Calculated properties

V4CrS8 [P63/mmc, hexagonal] | r2SCAN shifted to the HSE06 gap | refractive index at long wavelengths: 4.27 | electronic permittivity: 18.3 | refractive index at 589 nm: 3.56 | birefringence at long wavelengths: 0.773 | birefringence at 589 nm: 0.763 | onset of direct absorption at 1 per μm: 0.97 eV
GaSrSbO [P63mc, hexagonal] | r2SCAN shifted to the HSE06 gap | refractive index at long wavelengths: 2.80 | electronic permittivity: 7.86 | refractive index at 589 nm: 3.59 | birefringence at long wavelengths: 0.615 | birefringence at 589 nm: 1.506 | onset of direct absorption at 1 per μm: 2.06 eV
NpCaNa2Cl8 [P2/m, monoclinic] | r2SCAN+rVV10 shifted to the HSE06 gap | refractive index at long wavelengths: 1.71 | electronic permittivity: 2.93 | refractive index at 589 nm: 1.74 | birefringence at long wavelengths: 0.043 | birefringence at 589 nm: 0.045 | Abbe number: 27
ordered Hg0.5Cd0.5I2 [P-4m2, tetragonal] | r2SCAN+rVV10 shifted to the HSE06 gap | refractive index at long wavelengths: 2.20 | electronic permittivity: 4.84 | refractive index at 589 nm: 2.36 | birefringence at long wavelengths: 0.048 | birefringence at 589 nm: 0.035 | onset of direct absorption at 1 per μm: 2.52 eV
FeMg2O4 [Cmmm, orthorhombic] | r2SCAN+U shifted to the HSE06 gap | refractive index at long wavelengths: 2.10 | electronic permittivity: 4.41 | refractive index at 589 nm: 2.21 | birefringence at long wavelengths: 0.287 | birefringence at 589 nm: 0.358 | Abbe number: 12
CdH10C8O12 [P-1, triclinic] | r2SCAN+rVV10 shifted to the HSE06 gap | refractive index at long wavelengths: 1.76 | electronic permittivity: 3.11 | refractive index at 589 nm: 1.82 | birefringence at long wavelengths: 0.445 | birefringence at 589 nm: 0.504 | Abbe number: 19
YNaGe2O6 [C2/c, monoclinic] | r2SCAN shifted to the HSE06 gap | refractive index at long wavelengths: 1.71 | electronic permittivity: 2.94 | refractive index at 589 nm: 1.73 | birefringence at long wavelengths: 0.023 | birefringence at 589 nm: 0.024 | Abbe number: 50
AlBiO3 [Pnma, orthorhombic] | r2SCAN shifted to the HSE06 gap + spin-orbit coupling | refractive index at long wavelengths: 2.51 | electronic permittivity: 6.28 | refractive index at 589 nm: 2.66 | birefringence at long wavelengths: 0.037 | birefringence at 589 nm: 0.057 | Abbe number: 12